DFT results

At the r2SCAN+rVV10 level, C2H8ClNS (P2_1/c) shows an energy offset between the first and second valence bands of 0.00 eV.
At the r2SCAN level, Cu2ZrTeSe2 (C2/m) shows an energy offset between the first and second valence bands of 0.44 eV.
According to r2SCAN+rVV10, HgZnSe2 (I-42d) has an energy offset between the first and second valence bands of 0.00 eV.
At the r2SCAN+rVV10 level, NaLaSeS (R3m) shows an energy offset between the first and second valence bands of 0.00 eV.
At the r2SCAN level, matlockite-type PmOCl shows an energy offset between the first and second valence bands of 0.00 eV.
According to r2SCAN+rVV10, Na4ThSe4 (C2/m) has an energy offset between the first and second valence bands of 0.00 eV.
According to r2SCAN, La9AlGe3S21 (R3) has an energy offset between the first and second valence bands of 0.01 eV.
At the r2SCAN level, CsTlMo2O8 (P-3m1) shows an energy offset between the first and second valence bands of 0.00 eV.
At the r2SCAN level, Fr2PbO3 (Cmcm) shows an energy offset between the first and second valence bands of 0.00 eV.
At the r2SCAN+rVV10 level, ordered K0.25Na0.75Cl (Cmmm) shows an energy offset between the first and second valence bands of 0.00 eV.
According to r2SCAN+rVV10, La3AuGeSe7 (P6_3) has an energy offset between the first and second valence bands of 0.00 eV.
At the r2SCAN level, CuAlTeS (Cc) shows an energy offset between the first and second valence bands of 0.17 eV.
At the r2SCAN level, Fr2DyAgF6 (Fm-3m) shows an energy offset between the first and second valence bands of 0.00 eV.
At the r2SCAN level, K2BeS2 (Ibam) shows an energy offset between the first and second valence bands of 0.26 eV.
According to r2SCAN, KTl2Zn2F7 (I4/mmm) has an energy offset between the first and second valence bands of 0.00 eV.
According to r2SCAN+rVV10, GeSb2Se4 (R-3m) has an energy offset between the first and second valence bands of 1.06 eV.
At the r2SCAN+rVV10 level, K2GaI3 (Immm) shows an energy offset between the first and second valence bands of 1.03 eV.
According to r2SCAN, CdPdTeO6 (P-31c) has an energy offset between the first and second valence bands of 0.00 eV.
At the r2SCAN+rVV10 level, Cs4K2BiAs (P-6m2) shows an energy offset between the first and second valence bands of 0.05 eV.
At the r2SCAN+rVV10 level, C20H36N6NiS2 (P-1) shows an energy offset between the first and second valence bands of 0.00 eV.
According to r2SCAN+rVV10, NaSr2BiS4 (Imma) has an energy offset between the first and second valence bands of 0.02 eV.
At the r2SCAN level, La4Ti3O12 (P-1) shows an energy offset between the first and second valence bands of 0.00 eV.
At the r2SCAN level, RbKCaH4 (I4mm) shows an energy offset between the first and second valence bands of 0.12 eV.
According to r2SCAN, Sr3ZrTi2O9 (C2/m) has an energy offset between the first and second valence bands of 0.00 eV.
At the r2SCAN level, Bi3O4F (P2/c) shows an energy offset between the first and second valence bands of 0.45 eV.
At the r2SCAN+rVV10 level, C10H6N2S2 (C2/c) shows an energy offset between the first and second valence bands of 0.25 eV.
According to r2SCAN+rVV10, C8H12BrN3O3S (P2_1) has an energy offset between the first and second valence bands of 0.00 eV.
At the r2SCAN+rVV10 level, C4H14MoN2S4 (P-1) shows an energy offset between the first and second valence bands of 0.02 eV.
At the r2SCAN level, BaZnSnF6 (P3) shows an energy offset between the first and second valence bands of 1.46 eV.
According to r2SCAN, BaMgZn2F8 (P-1) has an energy offset between the first and second valence bands of 0.02 eV.
At the r2SCAN+rVV10 level, ordered K0.75Na0.25Br (Cmmm) shows an energy offset between the first and second valence bands of 0.00 eV.
According to r2SCAN+rVV10, Tl3Ge2Cl7 (I4/mmm) has an energy offset between the first and second valence bands of 0.46 eV.